DFT results

Task: estimate the HSE06 result for an Ag dopant on a Pd site (site 2 of 3) in orthorhombic Ba₂Pd₄As₃Bi (C222) (on 1 of 12 sublattice sites).
Answer: substitutional energy 0.7 eV

Q: What does PBEsol give for a Sn dopant on a Ga site (site 1 of 3) in orthorhombic La₂Rh₃PdGa₄ (C222) (on 1 of 12 sublattice sites)?
A: The substitutional energy is 0.2 eV.

Task: estimate the r²SCAN result for a Pb dopant on a Ge site (next to 1 Ge and 4 Rh) in orthorhombic Y₂IrRh₃Ge₄ (C222) (on 1 of 12 sublattice sites).
Answer: substitutional energy 1.9 eV

Q: What does r2SCAN+D3(BJ)-ATM give for a F dopant on an O site (site 5 of 7) in orthorhombic Ba₂Ti₁₃O₂₂ (Cmce) (on 1 of 44 sublattice sites)?
A: The substitutional energy is 0.7 eV.

Q: What does HSE06 give for a Ni dopant on a Cr site (site 2 of 3) in orthorhombic Cr₅B₆ (Cmmm) (on 1 of 20 sublattice sites)?
A: The substitutional energy is 0.0 eV.

Task: estimate the OFR2 result for a Nb dopant on a vanadium site in cubic VIr₃ (Pm3̄m) (on 1 of 8 sublattice sites) (remark: doubtful: it includes the strain energy of another functional's geometry).
Answer: substitutional energy -0.4 eV

Q: What does PBEsol give for a Pb dopant on a Hf site in cubic Hf₆Zr₂N (Fm3̄m) (on 1 of 24 sublattice sites) (remark: doubtful)?
A: The substitutional energy is 0.6 eV.

Task: estimate the optB88-vdW result for Bi substituting for Sn in Nb4SnC2P (P-6m2) (1 in 4) (remark: doubtful: it includes the strain energy of another functional's geometry).
Answer: substitutional energy 0.8 eV

Task: estimate the r2SCAN+SOC result for Li substituting for Pd (site 6 of 7) in Pd13B2 (P-1) (1 in 26) (remark: doubtful: it includes the strain energy of another functional's geometry).
Answer: substitutional energy -0.6 eV

Task: estimate the AM05 result for a S dopant on a N site (site 1 of 3) in hexagonal ZrNb₂N₃ (P6̄m2) (on 1 of 24 sublattice sites) (remark: doubtful: it includes the strain energy of another functional's geometry).
Answer: substitutional energy 3.2 eV

Task: estimate the N12 result for Au substituting for W in W2C (P-31m) (1 in 18).
Answer: substitutional energy 3.0 eV

Task: estimate the mBEEF result for a Sn dopant on a Te site (4-fold site) in tetragonal digallium pentatelluride (I4/m) (on 1 of 20 sublattice sites) (remark: doubtful: it includes the strain energy of another functional's geometry).
Answer: substitutional energy 0.0 eV

Q: What does PBEsol give for a Tl dopant on a Ga site in rhombohedral ordered In₀.₅Ga₀.₅As (R3̄m) (on 1 of 7 sublattice sites)?
A: The substitutional energy is 0.6 eV.

Task: estimate the PBEsol result for Br substituting for Si in Ca3SiO (Imma) (1 in 6).
Answer: substitutional energy 0.7 eV

Task: estimate the HSE06 result for an As dopant on a N site (site 2 of 4) in trigonal NbW₄CN₄ (P3m1) (on 1 of 16 sublattice sites).
Answer: substitutional energy 2.3 eV

Q: What does PBEsol give for a W dopant on a vanadium site in rhombohedral Y₂VIr₃ (R3̄m) (on 1 of 4 sublattice sites)?
A: The substitutional energy is 0.6 eV.